Formula; System; Functional; Remark; ⁷¹Ga quadrupole coupling constant (C_Q) [MHz]
amorphous InGaZnO4 of low density (4.75 g/cm³); Ga atom (bonded to 4 O at 1.81 to 1.89 Å) (the higher in coupling of 2 such), defect-free, quenched sample 7; HSE06 on r²SCAN geometries; "such values missed their lab check; a learned potential made the glass; the sign means little, as η is near 1"; 17.6